DFT results

When a C atom (bonded to O and 3 C; C-O 1.44 Å, C-C 1.53 Å; one of 3 alike) of intact adsorbed Hf(OtBu)4 on bare Mo(110) (coverage 0.65 per nm²) is calculated with PBEsol ΔSCF on r2SCAN+rVV10 geometries (remark: its lab check passed, but had no case like this), the E_B(C 1s) (E_F = 0, calibrated to one experimental line) is 286.83 eV.
When an ordered monolayer of the thiol C12H23F3S (R-SH → RS* + ½ H2, R = 12,12,12-trifluorododecyl) on bare RuAl(110) surface (grafting density 3.19 molecules/nm², 2 per simulation cell) is calculated with BEEF-vdW on rev-vdW-DF2 geometries (remark: not checked against measurements; r2SCAN+rVV10's magnetism here may be an artefact), the reaction energy per molecule relative to the uncoated surface and gas-phase molecules (negative = favorable) is -2.52 eV and the work function of the bare surface is 4.91 eV.
When a surface Hf atom (bonded to 4 O and 2 F, and to O of the adsorbate; 1.0 Å below the adsorbate-free surface's top heavy atom) beside intact adsorbed EtOH on (001) facet of monoclinic-phase HfO2, fluorinated to 7.6 bridging F per nm² (adsorbate coverage of 0.95 per nm²) is calculated with r2SCAN ΔSCF on r2SCAN+rVV10 geometries (remark: its lab check passed, but had no case like this; one of several forms of this termination; the surface is metastable, as it has a lower form; its calibration, in a metal, may not carry over; less sure for a transition metal in a compound), the BE(Hf 4f7/2) relative to E_vac of the surface prior to adsorption (single-line experimental calibration) is 22.69 eV.
When an O atom (of a hydroxyl; neighbours In at 2.16 Å (which has 6 O), In at 2.30 Å (5 O), In at 2.37 Å (6 O); H at 0.979 Å; 0.98 Å from the defect) at interstitial H (charge +1; as a hydroxyl; nearest metals In at 2.5 Å, In at 2.5 Å, In at 2.6 Å, In at 3.1 Å and Ga at 3.3 Å) in amorphous 3:2:1 indium-gallium-zinc oxide (broadened by 1 eV, energy scale aligned to the experimental peak of ZnO) is calculated with r2SCAN with half a core hole (remark: not checked against measurements; a learned potential made the glass), the cross section at the 1st of 2 maxima in the O K-edge NEXAFS spectrum is 0.90 Mb and the O K-edge XAS intensity at the top of peak 2 of 2 (as a cross section) is 1.17 Mb.
We ran r2SCAN+rVV10 on a single Ag adatom on Co(0001) under 3% of biaxial tension (remark: not checked against measurements) and found that its adatom migration barrier for hopping in the most favourable direction is 0.049 eV.
When Cl loss from adsorbed RhCl3 to give RhCl2* and Cl* on the Al/Rh termination of RhAl(110) after preadsorption of 3.0 CH3CH(CH2)CH3/nm² (supercell area of 1.01 nm²) is calculated with optB88-vdW//rev-vdW-DF2 (remark: the same calculation in rev-vdW-DF2 missed its lab check on clean surfaces' barriers; the layer rearranges into a higher form than its reference, and a lower one may exist), the transition-state level on the energy profile, with the gas-phase reactant as zero is -4.50 eV and the transition-state energy relative to that on the clean surface, both referenced to the gas phase is 0.05 eV.
When H2 adsorbed on the Rh(211) surface with 2.2 preadsorbed EtCp ligands per nm² (supercell area of 1.78 nm²) is calculated with RPBE//rev-vdW-DF2 (remark: the same calculation in rev-vdW-DF2 missed its lab check on clean surfaces; it may split as it lands; the search may have missed a lower arrangement of the layer), the adsorption energy E_ads (negative = bound) is 0.08 eV.
We ran HSE06 on r2SCAN geometries on an O atom (bonded to 3 In; 3.53 Å from the defect) at an O vacancy holding one H (charge +1; as H on metal; the missing O was bonded to 2 In and 2 Zn; nearest metals Zn at 1.5 Å, In at 2.2 Å, In at 2.3 Å, Zn at 2.3 Å and Zn at 3.4 Å) in amorphous In-Ga-Zn oxide (In:Ga:Zn = 3:1:1) (remark: such values missed their lab check; a learned potential made the glass) and found that its ¹⁷O quadrupole coupling C_Q (eQV_zz/h) is 5.38 MHz.
When the second intermediate in the aqueous cleavage of the Si-Si bond of SiH2(OH)-SiH3 (a cluster model of silicon) by HF2⁻ with NH4⁺ (3 further explicit waters, etchant at 1 mol/L, its parts already together, associative path; at this point: adduct) is calculated with ωB97M-V/SMD//B3LYP-D4, the Si-Si WBO (bond to leaving group) is 0.86, the partial charge on the central Si from IAO population analysis is 1.02 e and the leaving Si atom charge (IAO) is 0.23 e.
We ran HSE06 hybrid DFT on an N atom (bonded to 3 Si at 1.73 to 1.75 Å; 2.7 Å from the defect's centre; 0.3 Å into the amorphous SiO2 from the interface) at a regular Si-Si bond with added O (charge 0; 1.1 Å into the Si from the interface) in a stack of nitrided SiO2/Si(001) (remark: one small model of the interface) and found that its IAO atomic charge of nitrogen in the electronic ground state is -1.12 e.
We ran r2SCAN meta-GGA on NbN (space group Fm-3m) (in tension along [210], other stresses relaxed) (remark: in r2SCAN the structure is unstable, or nearly so, even before it's strained) and found that its d_min(Nb–N) at peak stress (neighbor pairs of the unstrained lattice) is 2.19 angstrom and its longest Nb-N distance at maximum stress among pairs that are neighbours in the undeformed lattice is 2.26 angstrom.
We ran HSE06 on r2SCAN geometries on a Ga atom (bonded to 4 O; 3.04 Å from the defect) at an O vacancy with one H 2.8 Å away (charge -1; as H on metal; the missing O was bonded to 2 Ga and 1 Zn; the metals nearest to the vacant site are Ga at 1.5 Å, Zn at 1.9 Å, Ga at 2.1 Å, Zn at 3.3 Å and Ga at 3.4 Å) in amorphous GaZnO_x (Ga/Zn = 1/1) (remark: such values missed their lab check; a learned potential made the glass; metals trap two of the electrons) and found that its ⁷¹Ga quadrupolar coupling constant C_Q is 23.4 MHz.
When the band of the C-H stretch of CH bonded to two C and Cu (4 modes per cell) at the reacting site after the step RuCp2 → Ru(C5H5)* + C5H5* on adsorbate-free Cu(111) (0.9 nm² surface cell) is calculated with rev-vdW-DF2 (remark: such values missed their lab check in r2SCAN+rVV10; the product may have lower forms), the intensity-weighted average harmonic wavenumber is 3106 cm⁻¹.
We ran r2SCAN on HSE06 geometries on Ag on C's site in C (space group Fd-3m) (charge +1, spin 1, about C3v symmetry, nucleus: C with 3 C at 1.50 Å and 1 Ag at 1.90 Å, 3.03 Å from the atom with the most spin) and found that its spin density integrated over the atom's Voronoi cell is -0.048 electrons.
When Si–Si bond scission by HF2⁻ in water for the silicon model cluster SiF3–Si(OH)3 (3 additional explicit H₂O, etchant at 1 mol L⁻¹, associative reaction path) is calculated with LC-ωPBE-D3(BJ)/SMD//B3LYP-D4 (remark: this method missed its lab check), the free energy of TS4 (2 hydrogen transfers) relative to the isolated reactants at 25 °C is 51.0 kJ/mol and the relative Gibbs energy of the post-reaction complex (25 °C, separated reactants as zero) is -167.4 kJ/mol.
When the gas-phase proton-transfer reaction PtCl2(CO)2 + CH3CH2OH → Pt(CH3CH2O)Cl(CO)2 + HCl is calculated with transition-state theory with Eckart tunneling on ωB97M-V//ωB97X-D3(BJ) (remark: this method missed its lab check on rates), the decadic logarithm of the fraction of reactive collisions in the infinite-pressure limit at 100 °C is -17.3, the decadic logarithm of the fraction of reactive collisions in the infinite-pressure limit at 200 °C is -14.9, the decadic logarithm of the fraction of reactive collisions in the infinite-pressure limit at 300 °C is -13.3 and the decadic logarithm of the fraction of reactive collisions in the infinite-pressure limit at 400 °C is -12.2.
We ran r2SCAN meta-GGA on the zirconium–aluminum complex (ZrSi–AlSi) in α-quartz O2Si (charge 0, C1 symmetry, local vibrational mode: the only one, mostly of atoms other than the defect's Al, in a phonon gap) (remark: its lab check passed, but had no case like this) and found that its harmonic wavenumber shift Δν for ¹⁸O-for-¹⁶O substitution at one oxygen atom 1.75 Å from the defect's aluminum is -36.3 cm⁻¹.
When the reaction SiH3N(CH3)2* → N(CH3)2* + SiH3* on Si-terminated NbSi2(10-12) precovered with 13.7 Si per nm² (1.53 nm² cell) is calculated with optB88-vdW//rev-vdW-DF2 (remark: the same calculation in rev-vdW-DF2 missed its lab check on clean surfaces' barriers; the layer has a lower arrangement that the search missed; the surface itself rearranges), the transition-state level on the energy profile, with the gas-phase reactant as zero is -0.47 eV.
When an O atom (bonded to 3 Ga; 3.21 Å from the defect) at interstitial H (charge +1; as a hydroxyl; nearest metals Zn at 2.4 Å, Ga at 2.5 Å, Ga at 2.8 Å, Ga at 2.8 Å and Ga at 2.9 Å) in amorphous GaZnO_x (Ga/Zn = 2/1) is calculated with r2SCAN meta-GGA (remark: such values missed their lab check; a learned potential made the glass; includes a lasting rearrangement of the glass), the ¹⁷O quadrupole coupling C_Q (eQV_zz/h) is 5.22 MHz and the EFG asymmetry parameter η is 0.30.
We ran HSE06 hybrid DFT on the scandium–cadmium complex (ScGa–CdGa) in GaN (charge 0, spin 1/2, about Cs symmetry, nucleus: Sc with 4 N at 2.04 to 2.07 Å, part of the defect, 5.2 Å from the atom with the most spin) and found that its spin density integrated over the atom's Voronoi cell is 0.005 electrons, its l = 0 projected spin population in the atom's PAW sphere is 0.001 electrons, its atomic p spin population ρ_p (PAW sphere) is 0.002 electrons and its N_d↑ − N_d↓ in the atom's PAW sphere is 0.005 electrons.
When the ligand transfer F* + AlCl(CH3)2 → CH3* + AlFCl(CH3), which hands CH3 to the added Zn atom (originally bonded to 5 F) on ZnF2 (110) with one ZnF2 unit added (1.65 nm² supercell) is calculated with r2SCAN+rVV10, the carbon-zinc distance in the transition-state geometry, for the bond that forms is 1.96 angstrom, the aluminum-fluorine distance in the transition-state geometry, for the bond that forms is 1.72 angstrom, the aluminum-carbon distance in the transition-state geometry, for the bond that breaks is 2.52 angstrom, the F–Zn separation at the saddle point (shortest of 3 bonds broken in the reaction) is 2.16 angstrom, the length of the longest of 3 scissile F-Zn bonds in the transition-state geometry is 2.72 angstrom and the lower bound on ν‡, the imaginary frequency at the saddle point is 178 cm⁻¹.
We ran LC-ωPBE-D3(BJ)/SMD//B3LYP-D4 on the aqueous reaction Si(NH2)(NHSiH3)3 + H3PO4 → NH3 + Si(NHSiH3)3(OP(O)(OH)2) (undissociated molecules at 1 mol/L in pure water, no explicit solvent) (remark: checked against only a few measurements) and found that its reaction Gibbs energy Δ_rG at 25 °C is -50.6 kJ/mol.
We ran r2SCAN ΔSCF on a Zn atom (with a share of the trapped electrons; neighbours O at 1.95 and 1.97 Å; nearest metal Zn at 2.36 Å; 2.09 Å from the defect) at an O vacancy (charge 0; the missing O was bonded to 1 In and 3 Zn; nearest metals Zn at 1.6 Å, Zn at 2.1 Å, Zn at 2.3 Å, In at 2.6 Å and Zn at 3.3 Å) in amorphous InZnO_x (In/Zn = 1/5) (remark: not checked against measurements; a learned potential made the glass) and found that its Zn 2p chemical shift in binding energy, referenced to the average of all Zn sites in the defect-free film is 0.53 eV.
We ran r2SCAN+rVV10 on (001)-oriented tetragonal P4mm PbTiO3 sandwiched between SrO-terminated SrRuO3(001) (bottom) and Pd(001) (top), with the electrodes shorted (17 cation planes thick, ending in TiO2, cubic perovskite SrRuO3 and fcc Pd strained to fit the film, abrupt single-domain model, polarized toward the top interface, planes counted from the interface that the polarization points away from) (remark: not checked against measurements) and found that its local density of states at the Fermi energy in cation plane 1 is 0.010 per eV per cation, its local density of states at the Fermi energy in cation plane 2 is 0.0018 per eV per cation, its local density of states at the Fermi energy in cation plane 3 is 0.00026 per eV per cation, its local density of states at the Fermi energy in cation plane 4 is 6e-05 per eV per cation, its local density of states at the Fermi energy in cation plane 5 is 1.3e-05 per eV per cation and its local density of states at the Fermi energy in cation plane 6 is 2e-06 per eV per cation.
We ran r2SCAN+rVV10 on a shorted capacitor of polar (Pca21) ZrO2 (001) between Ti-ended TiN(111) electrodes (10 cation planes thick, rock-salt TiN strained to fit the film, abrupt single-domain model, polarization counted from cubic fluorite) (remark: not checked against measurements; a band edge is near the Fermi level in r2SCAN+rVV10, so carriers may spill into the film) and found that its ratio of the out-of-plane polarization in the middle of the film to that of the bulk is 89 %.
We ran LAK on r2SCAN geometries on an O atom (bonded to 2 In and 1 Ga; 3.71 Å from the defect) at an O vacancy holding one H (charge -1; as H on metal; the missing O was bonded to 2 In and 2 Ga; nearest metals Ga at 1.8 Å, In at 2.4 Å, Ga at 2.5 Å, In at 3.1 Å and In at 3.3 Å) in amorphous 2:3:1 indium-gallium-zinc oxide (remark: such values missed their lab check; a learned potential made the glass; it may ionize in a larger cell; metals trap two of the electrons, and in HSE06 such forms are almost never as stable as charge +1) and found that its ¹⁷O quadrupole coupling C_Q (eQV_zz/h) is 5.66 MHz.
We ran HSE06 hybrid DFT on the vacancy–aluminum complex (VO–AlLa) in hexagonal La2O3 (charge +1, spin 1/2, on the O site with 6 La at a mean 2.73 Å, about Cs symmetry, nucleus: La with 7 O at 2.35 to 2.77 Å, 3.82 Å from the atom with the most spin, mean of 2 alike) (remark: the isotropic part lacks core polarization) and found that its lanthanum-139 principal hyperfine constant closest to zero is 14.0 MHz, its principal ¹³⁹La hyperfine coupling of second-largest magnitude is 14.2 MHz and its largest-magnitude principal value of the ¹³⁹La hyperfine tensor is 14.7 MHz.
We ran PW6B95-D3(BJ)//ωB97X-D3(BJ) on the gas-phase reaction Al(CH3CH(CH3)O)(CH3)2 + Si(NH2)(OSiH3)3 → Al(CH3CH(CH3)O)(CH3)(NH2) + Si(CH3)(OSiH3)3 (second reactant: a molecular model of an amino group on oxide; surface modeled: silicon oxynitride) (remark: not checked against measurements) and found that its enthalpy of reaction at 298 K is -33.3 kJ/mol.
When an O atom (bonded to 3 In at 2.06 to 2.12 Å) (the lower in coupling of 2 such) in amorphous 10:1:1 indium-gallium-zinc oxide (defect-free, melt-quenched sample 6) is calculated with r2SCAN with semicore states (remark: such values missed their lab check; a learned potential made the glass), the ¹⁷O quadrupole coupling C_Q (eQV_zz/h) is 4.38 MHz.
We ran optB88-vdW//rev-vdW-DF2 on the reaction Ni(CH2CHCH2)(Cp)* → Ni(CH2CHCH)(Cp)* + H* on Ni/Si-terminated NiSi(111) precovered with 5.2 Cl per nm² (supercell area of 1.16 nm²) (remark: the same calculation in rev-vdW-DF2 missed its lab check on clean surfaces' barriers; the layer rearranges into a higher form than its reference, and a lower one may exist; the search may have missed a lower arrangement of the layer; the barrier may be too low, as DFT didn't follow the whole path) and found that its E_a from the adsorbed reactant is 0.75 eV.
We ran LC-ωPBE-D3(BJ)/SMD//B3LYP-D4 on the aqueous cleavage of the Sn-O bond of Sn(OH)3-OSi(OH)3 (a cluster model of a silicate of Sn) by HF with H3O⁺ (3 further explicit waters, etchant at 1 mol/L, its parts already together, a path on which the metal first binds the new group) (remark: this method missed its lab check; the change with temperature is unreliable; the metal has fewer neighbors than in many solids, so may react far more easily than its film; the metal may hold too few waters; ωB97M-V's barriers on metals are below measured ones; forms with a further bridge, which can be much lower, were left out) and found that its log10 of the per-bond transition state theory rate in s⁻¹ at 80 °C with 1 M preformed etchant complex is 2.4.
When a neutral Cd atom on Ga's site in clean GaSb(110) surface (1.58 nm² supercell) is calculated with RPBE//r2SCAN+rVV10 (remark: r2SCAN+rVV10 missed its lab check), the surface segregation energy referenced to layer 6, negative if favored is -0.29 eV, the E_seg (layer 6 → layer 2), negative if favorable is -0.25 eV, the 6th-to-3rd-layer segregation energy, negative when segregation is favoured is 0.01 eV and the energy of the atom in the fourth layer relative to the sixth layer is -0.01 eV.